DFT results

According to HSE06 hybrid DFT, Al2As2In3Sb3 in Cm (+1% biaxial strain parallel to (001)) has a maximum first-shell In–neighbour separation r_max of 2.837 Å and a perpendicular strain ε_⊥ along the (001) normal of -0.808 %.